Relaxed structures from a DFT study of a vacancy of Mo beside O on Te's site in free-standing monolayer 2H-MoTe2

They can include metastable forms and reference structures, such as a clean host or a free molecule. Learned potentials proposed many of the starting structures, and made any amorphous part.

A slab (Mo35OTe71, charge +1, net moment 1 μB), relaxed in rev-vdW-DF2:
107
Lattice="21.2289 0 0 -10.6145 18.3848 0 0 0 20" pbc="T T F"
Te 0 2.3 7.903
Te -1.791 5.196 8.32
Te 1.791 5.196 8.321
Te 7.034 2.04 8.439
Te 10.614 2.044 8.447
Te 14.195 2.04 8.438
Te 3.44 2.058 8.386
Te 17.789 2.057 8.384
Te 5.308 5.097 8.398
Te 8.843 5.081 8.435
Te 12.386 5.081 8.435
Te 15.922 5.096 8.397
Te 7.074 8.147 8.426
Te 10.615 8.132 8.433
Te 14.156 8.147 8.426
Te -3.548 8.21 8.39
Te 3.549 8.21 8.39
Te 0 8.255 8.351
Te -5.32 11.246 8.425
Te 5.32 11.246 8.425
Te 8.84 11.19 8.434
Te 12.389 11.19 8.434
Te -1.779 11.286 8.412
Te 1.779 11.286 8.412
Te 10.615 14.201 8.366
Te -7.112 14.287 8.407
Te -3.573 14.335 8.442
Te 0 14.345 8.432
Te 3.573 14.335 8.441
Te 7.112 14.286 8.405
Te -5.409 17.381 8.433
Te -1.798 17.392 8.446
Te 1.798 17.392 8.445
Te 5.409 17.381 8.432
Te -9.077 17.364 8.512
Te 9.077 17.362 8.511
Mo -1.542 3.105 10.064
Mo 1.541 3.105 10.066
Mo 0 6.19 10.124
Mo 3.372 0.021 10.211
Mo 7.004 0.006 10.244
Mo 14.225 0.006 10.243
Mo 17.857 0.021 10.209
Mo 5.219 3.064 10.217
Mo 16.011 3.063 10.215
Mo 7.062 6.1 10.235
Mo 10.615 6.096 10.25
Mo 14.167 6.1 10.234
Mo -3.551 6.151 10.187
Mo 3.552 6.152 10.187
Mo -5.307 9.193 10.228
Mo -1.767 9.219 10.2
Mo 1.767 9.219 10.2
Mo 5.308 9.193 10.228
Mo 8.842 9.152 10.243
Mo 12.388 9.152 10.243
Mo 10.615 12.216 10.24
Mo -3.556 12.275 10.234
Mo 0 12.289 10.227
Mo 3.557 12.275 10.233
Mo 7.092 12.256 10.24
Mo 14.137 12.256 10.241
Mo 8.925 15.205 10.234
Mo 12.304 15.206 10.235
Mo -5.388 15.336 10.239
Mo -1.788 15.348 10.244
Mo 1.788 15.348 10.244
Mo 5.389 15.336 10.237
Mo 10.615 0.011 10.253
Mo 8.819 3.051 10.252
Mo 12.41 3.051 10.252
O 0.001 2.337 10.953
Te -1.717 5.103 11.94
Te 1.717 5.104 11.94
Te -9.093 17.382 11.945
Te 9.091 17.381 11.944
Te 14.236 2.05 12.041
Te 3.303 2.089 11.967
Te 6.994 2.05 12.042
Te 17.927 2.088 11.965
Te 5.263 5.098 12.032
Te 15.967 5.097 12.031
Te 7.058 8.145 12.047
Te 14.172 8.144 12.047
Te -3.518 8.173 12.019
Te 0 8.181 11.997
Te 3.518 8.174 12.02
Te -5.312 11.234 12.045
Te 5.312 11.235 12.044
Te 8.839 11.191 12.05
Te -1.771 11.252 12.029
Te 1.771 11.253 12.029
Te -3.578 14.328 12.038
Te 0 14.327 12.045
Te 3.578 14.328 12.037
Te -5.442 17.396 12.03
Te 5.442 17.396 12.029
Te 10.615 2.045 12.061
Te 8.829 5.089 12.06
Te 12.401 5.089 12.06
Te 10.615 8.137 12.059
Te 12.39 11.191 12.05
Te 10.614 14.2 12.097
Te -7.115 14.294 12.071
Te 7.115 14.294 12.071
Te -1.807 17.388 12.05
Te 1.807 17.388 12.05

A slab (Mo35OTe71), relaxed in rev-vdW-DF2:
107
Lattice="21.2289 0 0 -10.6145 18.3848 0 0 0 20" pbc="T T F"
Te 0.001 2.378 7.868
Te -1.798 5.22 8.331
Te 1.798 5.22 8.329
Te 17.805 2.049 8.401
Te 3.428 2.051 8.398
Te 5.299 5.097 8.416
Te 15.93 5.097 8.418
Te -3.547 8.218 8.413
Te 3.546 8.219 8.412
Te 0 8.271 8.368
Te -5.318 11.247 8.445
Te 5.317 11.247 8.444
Te -1.779 11.293 8.437
Te 1.778 11.294 8.437
Te 10.615 14.18 8.393
Te -7.121 14.287 8.439
Te 7.119 14.287 8.44
Te -5.416 17.376 8.448
Te 5.416 17.376 8.448
Te 7.027 2.039 8.457
Te 10.614 2.042 8.465
Te 14.203 2.039 8.459
Te 8.84 5.081 8.458
Te 12.389 5.08 8.459
Te 7.069 8.147 8.454
Te 10.614 8.131 8.455
Te 14.16 8.147 8.455
Te 8.838 11.185 8.464
Te 12.39 11.184 8.463
Te -3.576 14.336 8.465
Te 0 14.349 8.451
Te 3.576 14.336 8.466
Te -9.105 17.361 8.544
Te -1.801 17.392 8.468
Te 1.802 17.392 8.469
Te 9.105 17.359 8.546
Mo -1.536 3.133 10.06
Mo 1.541 3.132 10.059
Mo 0.001 6.208 10.134
Mo 3.367 0.005 10.224
Mo 17.86 0.001 10.226
Mo 5.212 3.064 10.229
Mo 16.019 3.062 10.23
Mo -3.552 6.166 10.211
Mo 3.552 6.165 10.209
Mo -1.765 9.227 10.222
Mo 1.765 9.227 10.221
Mo 0 12.299 10.249
Mo 6.995 0.004 10.261
Mo 10.614 0.012 10.271
Mo 14.235 0.003 10.262
Mo 8.818 3.046 10.27
Mo 12.41 3.045 10.27
Mo 7.055 6.095 10.255
Mo 10.614 6.095 10.27
Mo 14.174 6.095 10.256
Mo 8.843 9.144 10.268
Mo 12.385 9.144 10.268
Mo -5.3 9.2 10.252
Mo 5.3 9.2 10.252
Mo 7.078 12.246 10.266
Mo 10.615 12.203 10.268
Mo 14.15 12.246 10.265
Mo -3.559 12.276 10.257
Mo 3.558 12.276 10.257
Mo 8.944 15.194 10.259
Mo 12.285 15.194 10.26
Mo -5.385 15.341 10.261
Mo -1.786 15.346 10.265
Mo 1.786 15.347 10.265
Mo 5.385 15.342 10.261
O 0.001 2.357 10.941
Te -1.715 5.113 11.949
Te 1.716 5.112 11.947
Te 3.279 2.086 11.964
Te 17.951 2.085 11.964
Te 5.255 5.093 12.05
Te -3.514 8.181 12.045
Te 0 8.186 12.016
Te 3.514 8.18 12.044
Te -1.77 11.259 12.049
Te 1.769 11.258 12.049
Te -9.103 17.378 11.953
Te 9.101 17.378 11.954
Te 10.614 2.044 12.079
Te 14.246 2.05 12.055
Te 6.983 2.05 12.054
Te 8.825 5.085 12.075
Te 12.403 5.085 12.076
Te 15.974 5.093 12.051
Te 7.052 8.141 12.065
Te 10.614 8.132 12.083
Te 14.177 8.142 12.065
Te -5.307 11.235 12.073
Te 5.306 11.235 12.074
Te 8.834 11.185 12.072
Te 12.395 11.185 12.072
Te 10.615 14.185 12.132
Te -7.12 14.292 12.086
Te -3.579 14.331 12.057
Te 0 14.333 12.069
Te 3.578 14.331 12.058
Te 7.12 14.293 12.086
Te -5.449 17.399 12.051
Te -1.811 17.391 12.064
Te 1.811 17.391 12.065
Te 5.448 17.398 12.054

A slab (Mo35OTe71, charge -1, net moment 1 μB), relaxed in rev-vdW-DF2:
107
Lattice="21.2289 0 0 -10.6145 18.3848 0 0 0 20" pbc="T T F"
Te 0.02 2.342 7.882
Te -1.785 5.21 8.314
Te 1.797 5.21 8.331
Te 7.035 2.039 8.448
Te 14.214 2.03 8.448
Te 17.843 2.031 8.444
Te 3.454 2.066 8.366
Te 5.303 5.103 8.414
Te 8.845 5.082 8.448
Te 15.944 5.087 8.408
Te 10.619 8.135 8.447
Te 14.165 8.146 8.442
Te -3.542 8.211 8.409
Te 3.547 8.218 8.402
Te 7.072 8.152 8.448
Te 0.002 8.263 8.363
Te -5.318 11.249 8.431
Te 5.313 11.246 8.435
Te -1.78 11.289 8.422
Te 1.773 11.288 8.427
Te 10.611 14.192 8.385
Te -7.129 14.301 8.424
Te -0.006 14.343 8.436
Te 7.104 14.291 8.433
Te -5.418 17.382 8.425
Te 5.387 17.356 8.414
Te 10.621 2.04 8.453
Te 12.4 5.077 8.455
Te 8.838 11.196 8.458
Te 12.393 11.192 8.454
Te -3.579 14.336 8.453
Te 3.564 14.326 8.456
Te 9.072 17.349 8.546
Te -9.13 17.399 8.538
Te -1.802 17.389 8.452
Te 1.797 17.387 8.464
Mo 1.608 3.125 10.057
Mo -1.469 3.163 10.074
Mo -0.007 6.203 10.132
Mo 3.392 0.039 10.199
Mo 5.223 3.063 10.219
Mo 16.007 3.067 10.224
Mo 7.063 6.099 10.246
Mo 14.19 6.098 10.245
Mo -3.536 6.153 10.201
Mo 3.549 6.175 10.203
Mo -5.301 9.203 10.239
Mo -1.761 9.229 10.211
Mo 1.767 9.225 10.212
Mo 5.297 9.201 10.243
Mo -3.557 12.273 10.242
Mo -0.007 12.295 10.237
Mo 3.55 12.269 10.247
Mo 12.285 15.207 10.245
Mo -5.388 15.348 10.242
Mo -1.786 15.345 10.249
Mo 7.174 18.309 10.228
Mo -3.617 18.382 10.245
Mo 10.607 0.009 10.259
Mo 8.828 3.046 10.258
Mo 12.418 3.033 10.259
Mo 10.619 6.097 10.26
Mo 12.393 9.146 10.256
Mo 8.847 9.15 10.258
Mo 7.067 12.249 10.256
Mo 10.619 12.211 10.258
Mo -7.073 12.257 10.25
Mo 8.929 15.178 10.253
Mo 1.775 15.335 10.254
Mo 5.356 15.343 10.254
Mo 3.623 18.376 10.253
O 0.023 2.363 10.954
Te 17.971 2.07 11.922
Te 1.721 5.11 11.941
Te -9.128 17.418 11.912
Te 9.077 17.373 11.933
Te 6.993 2.045 12.039
Te 14.252 2.04 12.047
Te 3.306 2.09 11.967
Te -1.707 5.119 11.966
Te 5.26 5.096 12.035
Te 15.985 5.087 12.043
Te -3.513 8.177 12.026
Te 0.002 8.186 12.006
Te 3.515 8.183 12.038
Te -1.773 11.258 12.038
Te 1.762 11.255 12.038
Te -3.585 14.333 12.037
Te 3.563 14.319 12.049
Te -5.458 17.405 12.033
Te 1.803 17.385 12.048
Te 10.619 2.04 12.067
Te 8.832 5.085 12.064
Te 12.414 5.082 12.057
Te 7.056 8.146 12.053
Te 10.62 8.137 12.069
Te 14.182 8.142 12.053
Te -5.307 11.239 12.058
Te 5.302 11.235 12.064
Te 8.835 11.196 12.058
Te 12.401 11.194 12.056
Te 10.618 14.198 12.118
Te -7.125 14.308 12.068
Te -0.009 14.328 12.057
Te 7.104 14.293 12.076
Te -1.815 17.387 12.051
Te 5.409 17.373 12.078

A slab (Mo35OTe71, charge -2), relaxed in r2SCAN+rVV10:
107
Lattice="21.2375 0 0 -10.6187 18.3922 0 0 0 20" pbc="T T F"
Te 0 2.375 7.888
Te -1.796 5.238 8.328
Te 1.796 5.238 8.327
Te 5.291 5.098 8.429
Te 15.946 5.098 8.43
Te -3.547 8.225 8.429
Te 3.548 8.225 8.431
Te 0 8.275 8.384
Te -1.774 11.294 8.446
Te 1.775 11.295 8.446
Te 10.618 14.203 8.416
Te -5.375 17.355 8.418
Te 5.377 17.355 8.421
Te 3.4 2.032 8.451
Te 7.022 2.031 8.47
Te 10.619 2.038 8.47
Te 14.215 2.03 8.472
Te 17.837 2.031 8.451
Te 8.838 5.08 8.478
Te 12.399 5.08 8.477
Te 10.619 8.141 8.472
Te 7.071 8.155 8.469
Te 14.167 8.155 8.47
Te 8.838 11.203 8.486
Te 12.399 11.203 8.485
Te -5.313 11.252 8.453
Te 5.313 11.252 8.454
Te -7.104 14.296 8.455
Te -3.562 14.328 8.476
Te 0 14.345 8.455
Te 3.563 14.328 8.478
Te 7.105 14.298 8.457
Te -1.796 17.39 8.479
Te 1.796 17.39 8.479
Te -9.093 17.366 8.595
Te 9.098 17.37 8.604
Mo -1.522 3.203 10.068
Mo 1.521 3.204 10.067
Mo 0.001 6.221 10.135
Mo 5.229 3.076 10.223
Mo 16.009 3.076 10.225
Mo -3.545 6.177 10.206
Mo 3.545 6.174 10.206
Mo -5.301 9.213 10.249
Mo -1.762 9.237 10.218
Mo 1.762 9.238 10.218
Mo 5.302 9.213 10.249
Mo 0.001 12.303 10.244
Mo -7.133 18.319 10.222
Mo 7.134 18.321 10.226
Mo 10.619 0.011 10.263
Mo 8.825 3.033 10.262
Mo 12.412 3.035 10.263
Mo 7.047 6.103 10.251
Mo 10.619 6.102 10.266
Mo 14.19 6.102 10.251
Mo 8.845 9.152 10.266
Mo 12.392 9.153 10.266
Mo 10.619 12.219 10.269
Mo -7.059 12.254 10.262
Mo -3.55 12.271 10.252
Mo 3.55 12.27 10.253
Mo 7.059 12.254 10.263
Mo 8.922 15.178 10.262
Mo 12.315 15.177 10.258
Mo -5.351 15.349 10.255
Mo -1.774 15.34 10.258
Mo 1.773 15.341 10.259
Mo 5.352 15.349 10.258
Mo -3.619 18.375 10.253
Mo 3.618 18.373 10.254
O -0.002 2.392 10.921
Te 3.271 2.069 11.906
Te 17.965 2.071 11.91
Te -9.086 17.39 11.889
Te 9.084 17.389 11.897
Te 6.982 2.039 12.027
Te 14.254 2.039 12.027
Te -1.714 5.137 11.956
Te 1.714 5.136 11.958
Te 5.249 5.092 12.029
Te 8.824 5.082 12.045
Te 12.413 5.082 12.046
Te 15.989 5.092 12.029
Te 7.053 8.147 12.044
Te 14.185 8.147 12.043
Te -3.515 8.189 12.021
Te 0 8.196 11.996
Te 3.515 8.188 12.02
Te 8.832 11.203 12.048
Te 12.406 11.203 12.048
Te -1.765 11.261 12.031
Te 1.765 11.261 12.032
Te -3.563 14.324 12.037
Te 3.563 14.324 12.037
Te -1.805 17.39 12.037
Te 1.804 17.39 12.039
Te 10.619 2.039 12.058
Te 10.619 8.14 12.062
Te -5.301 11.241 12.058
Te 5.301 11.24 12.058
Te 10.62 14.211 12.112
Te -7.1 14.302 12.064
Te 0 14.331 12.053
Te 7.1 14.301 12.066
Te -5.404 17.376 12.07
Te 5.403 17.376 12.073

A slab (Mo35OTe71, charge -2, net moment 2 μB), relaxed in rev-vdW-DF2:
107
Lattice="21.2289 0 0 -10.6145 18.3848 0 0 0 20" pbc="T T F"
Te 0 2.346 7.877
Te -1.792 5.219 8.312
Te 1.792 5.219 8.312
Te 3.41 2.03 8.432
Te 17.819 2.03 8.432
Te 5.289 5.095 8.412
Te 15.939 5.095 8.412
Te -3.544 8.215 8.412
Te 3.544 8.215 8.412
Te 0 8.261 8.367
Te -5.309 11.246 8.435
Te 5.31 11.247 8.435
Te -1.772 11.285 8.426
Te 1.773 11.285 8.426
Te 10.615 14.21 8.397
Te -7.097 14.296 8.434
Te 0 14.335 8.436
Te 7.097 14.296 8.435
Te -5.363 17.349 8.4
Te 5.363 17.349 8.4
Te 7.025 2.03 8.454
Te 10.614 2.038 8.453
Te 14.204 2.03 8.454
Te 8.835 5.08 8.459
Te 12.393 5.08 8.459
Te 10.614 8.142 8.452
Te 7.067 8.153 8.451
Te 14.161 8.153 8.45
Te 8.835 11.206 8.466
Te 12.394 11.205 8.466
Te -3.559 14.321 8.459
Te 3.559 14.321 8.459
Te -1.791 17.381 8.461
Te 1.791 17.381 8.461
Te -9.068 17.372 8.591
Te 9.068 17.372 8.591
Mo -1.53 3.186 10.069
Mo 1.53 3.186 10.069
Mo 0 6.204 10.134
Mo 5.23 3.073 10.224
Mo 15.998 3.073 10.223
Mo 7.046 6.102 10.248
Mo 14.183 6.102 10.248
Mo -3.54 6.166 10.205
Mo 3.539 6.166 10.205
Mo -5.298 9.206 10.245
Mo -1.761 9.229 10.215
Mo 1.761 9.229 10.215
Mo 5.297 9.206 10.245
Mo -3.546 12.263 10.249
Mo 0 12.293 10.241
Mo 3.546 12.263 10.249
Mo -7.111 18.321 10.222
Mo 7.111 18.321 10.222
Mo 10.614 0.01 10.261
Mo 8.823 3.035 10.261
Mo 12.405 3.035 10.261
Mo 10.614 6.102 10.262
Mo 8.841 9.154 10.261
Mo 12.388 9.154 10.261
Mo 10.614 12.223 10.264
Mo -7.054 12.254 10.258
Mo 7.054 12.254 10.258
Mo 8.908 15.175 10.258
Mo 12.321 15.175 10.258
Mo -5.346 15.346 10.254
Mo -1.77 15.332 10.255
Mo 1.77 15.332 10.255
Mo 5.346 15.346 10.254
Mo -3.61 18.364 10.252
Mo 3.61 18.365 10.252
O 0 2.371 10.931
Te 3.283 2.067 11.923
Te 17.946 2.067 11.922
Te -9.059 17.386 11.9
Te 9.059 17.386 11.9
Te 6.986 2.038 12.041
Te 14.243 2.038 12.041
Te -1.713 5.124 11.971
Te 1.713 5.124 11.971
Te 5.249 5.091 12.042
Te 15.98 5.091 12.042
Te -3.512 8.18 12.033
Te 0 8.185 12.007
Te 3.512 8.18 12.033
Te -1.763 11.252 12.044
Te 1.763 11.252 12.044
Te -3.559 14.316 12.048
Te 3.56 14.317 12.048
Te 10.614 2.039 12.071
Te 8.822 5.083 12.058
Te 12.407 5.084 12.058
Te 7.051 8.147 12.055
Te 10.614 8.142 12.072
Te 14.178 8.147 12.055
Te -5.298 11.235 12.068
Te 5.298 11.235 12.068
Te 8.829 11.205 12.058
Te 12.4 11.205 12.058
Te 10.614 14.214 12.123
Te -7.093 14.298 12.079
Te 0 14.32 12.065
Te 7.093 14.298 12.079
Te -5.391 17.369 12.087
Te -1.8 17.381 12.053
Te 1.8 17.381 12.053
Te 5.391 17.369 12.087
